Calculated properties

Formula & System & Method & Remark & Result \\
\hline
amorphous In-Ga-O with In:Ga = 3:1 & O atom (bonded to 2 In and 1 Ga; to 3 In and 1 Ga without the defect; 2.62 Å from the defect) at an O vacancy (charge 0; the missing O was bonded to 3 In and 1 Ga; nearest metals In at 1.5 Å, In at 2.4 Å, Ga at 2.5 Å, In at 2.6 Å and In at 2.8 Å) & r²SCAN & such values missed their lab check; a learned potential made the glass; it may ionize in a larger cell; includes a lasting rearrangement of the glass; the sign means little, as η is near 1 & ¹⁷O C_Q -3.13 MHz; electric-field-gradient (EFG) asymmetry η 0.97 \\
amorphous In-Ga-Zn-O (In:Ga:Zn = 1:1:4) & O atom (bonded to 1 Ga and 3 Zn; 3.36 Å from the defect) at interstitial H (charge +1; as a hydroxyl; nearest metals Zn at 2.4 Å, Zn at 2.5 Å, Zn at 2.5 Å, Zn at 2.7 Å and In at 3.2 Å) & r²SCAN & such values missed their lab check; a learned potential made the glass & ¹⁷O C_Q 3.90 MHz; electric-field-gradient (EFG) asymmetry η 0.87 \\
amorphous In-Ga oxide (In:Ga = 1:5) & O atom (bonded to 1 In and 3 Ga; 3.01 Å from the defect) at interstitial H (charge +1; as a hydroxyl; nearest metals Ga at 2.3 Å, In at 2.6 Å, Ga at 2.7 Å, In at 2.9 Å and In at 2.9 Å) & LAK on r2SCAN geometries & such values missed their lab check; a learned potential made the glass & ¹⁷O C_Q 2.63 MHz \\
amorphous In-Zn-O with In:Zn = 1:5 & O atom (bonded to 1 In and 3 Zn at 1.96 to 2.16 Å), non-defective cell, melt-quench realization 4 & HSE06 on r2SCAN geometries & such values missed their lab check; a learned potential made the glass & ¹⁷O C_Q -3.38 MHz \\
amorphous In-Ga-Zn-O (In:Ga:Zn = 1:1:2) & O atom (bonded to 1 In, 1 Ga and 1 Zn; 3.90 Å from the defect) at interstitial H (charge -1; as H on metal; nearest metals Zn at 1.8 Å, Zn at 1.8 Å, Zn at 2.5 Å, Zn at 2.7 Å and In at 3.0 Å) & LAK on r2SCAN geometries & such values missed their lab check; a learned potential made the glass; usually not the lowest form at this charge & ¹⁷O C_Q 3.54 MHz \\
amorphous Ga-Zn oxide (Ga:Zn = 5:1) & O atom (bonded to 2 Ga and 2 Zn at 1.90 to 2.07 Å), defect-free, quenched sample 6 & HSE06 on r2SCAN geometries & such values missed their lab check; a learned potential made the glass & ¹⁷O C_Q 1.52 MHz \\
amorphous Ga-Zn-O with Ga:Zn = 2:1 & O atom (neighbours Ga at 1.89 Å (which has 4 O), Ga at 1.95 Å (5 O), Zn at 2.08 Å (4 O), Ga at 2.09 Å (4 O); 3.67 Å from the defect) at an O vacancy holding two H (charge 0; as two H on metals; the missing O was bonded to 2 Ga and 2 Zn; nearest metals Zn at 1.7 Å, Ga at 2.0 Å, Ga at 2.2 Å, Zn at 2.4 Å and Zn at 3.5 Å) & HSE06 on r2SCAN geometries & such values missed their lab check; a learned potential made the glass & ¹⁷O C_Q 2.81 MHz; electric-field-gradient (EFG) asymmetry η 0.70 \\
amorphous Ga-Zn-O with Ga:Zn = 1:2 & O atom (bonded to 3 Ga at 1.81 to 2.03 Å), non-defective cell, melt-quench realization 5 & r²SCAN & such values missed their lab check; a learned potential made the glass; the sign means little, as η is near 1 & ¹⁷O C_Q 4.06 MHz; electric-field-gradient (EFG) asymmetry η 0.99 \\
amorphous Ga-Zn oxide (Ga:Zn = 1:1) & O atom (bonded to 2 Ga and 1 Zn at 1.86 to 1.96 Å), defect-free, quenched sample 5 & r²SCAN & such values missed their lab check; a learned potential made the glass; the sign means little, as η is near 1 & ¹⁷O C_Q 3.28 MHz; electric-field-gradient (EFG) asymmetry η 0.93 \\
amorphous In-Ga-O with In:Ga = 2:1 & O atom (bonded to 4 In; to 3 In and 1 Ga without the defect; 3.94 Å from the defect) at interstitial H (charge -1; as a hydroxyl; nearest metals In at 2.5 Å, Ga at 2.7 Å, In at 2.8 Å, In at 2.8 Å and Ga at 2.9 Å) & HSE06 on r2SCAN geometries & such values missed their lab check; a learned potential made the glass; it may ionize in a larger cell; metals trap two of the electrons, and in HSE06 such forms are almost never as stable as charge +1; includes a lasting rearrangement of the glass & ¹⁷O C_Q 1.86 MHz \\
a-Ga2O3 & O atom (bonded to 3 Ga; 3.95 Å from the defect) at interstitial H (charge +1; as a hydroxyl; nearest metals Ga at 2.4 Å, Ga at 2.5 Å, Ga at 3.0 Å, Ga at 3.1 Å and Ga at 3.2 Å) & HSE06 on r2SCAN geometries & such values missed their lab check; a learned potential made the glass & ¹⁷O C_Q 7.25 MHz \\
amorphous In-Zn oxide (In:Zn = 1:3) & O atom (bonded to 1 In and 3 Zn; 3.16 Å from the defect) at an O vacancy holding two H (charge 0; as two H on metals; the missing O was bonded to 4 Zn; nearest metals Zn at 1.7 Å, Zn at 2.0 Å, Zn at 2.5 Å, Zn at 3.1 Å and Zn at 3.4 Å) & LAK on r2SCAN geometries & such values missed their lab check; a learned potential made the glass; includes a lasting rearrangement of the glass & ¹⁷O C_Q -2.96 MHz \\
amorphous In-Ga-Zn-O (In:Ga:Zn = 2:3:1) & O atom (bonded to 2 In and 1 Ga; 2.79 Å from the defect) at an O vacancy with one H 2.6 Å away (charge -1; as H on metal; the missing O was bonded to 3 In; the metals nearest to the vacant site are In at 1.5 Å, In at 2.0 Å, In at 2.3 Å, Ga at 3.1 Å and Zn at 3.2 Å) & HSE06 on r2SCAN geometries & such values missed their lab check; a learned potential made the glass; metals trap two of the electrons, and in HSE06 such forms are almost never as stable as charge +1 & ¹⁷O C_Q 4.63 MHz \\
amorphous Ga-Zn oxide (Ga:Zn = 1:5) & O atom (bonded to 4 Zn; 3.17 Å from the defect) at an O vacancy holding one H (charge -1; as H on metal; the missing O was bonded to 1 Ga and 3 Zn; nearest metals Ga at 1.6 Å, Zn at 1.7 Å, Zn at 2.1 Å, Zn at 2.2 Å and Zn at 3.0 Å) & HSE06 on r2SCAN geometries & such values missed their lab check; a learned potential made the glass; it may ionize in a larger cell; metals trap two of the electrons, and in HSE06 such forms are almost never as stable as charge +1 & ¹⁷O C_Q -1.96 MHz \\
amorphous In-Ga-Zn-O (In:Ga:Zn = 5:1:3) & O atom (bonded to 2 In and 2 Zn; 3.65 Å from the defect) at interstitial H (charge +1; as a hydroxyl; nearest metals Zn at 2.3 Å, Zn at 2.4 Å, Zn at 2.6 Å, In at 2.8 Å and Zn at 3.0 Å) & r²SCAN & such values missed their lab check; a learned potential made the glass & ¹⁷O C_Q 4.43 MHz; electric-field-gradient (EFG) asymmetry η 0.68 \\
amorphous In-Ga-Zn-O (In:Ga:Zn = 3:1:1) & O atom (bonded to 1 Ga and 2 Zn; 3.12 Å from the defect) at an O vacancy (charge 0; the missing O was bonded to 2 In and 2 Zn; nearest metals Zn at 1.6 Å, Zn at 1.8 Å, In at 1.8 Å, In at 2.5 Å and Zn at 3.7 Å) & LAK on r2SCAN geometries & such values missed their lab check; a learned potential made the glass & ¹⁷O C_Q 4.87 MHz \\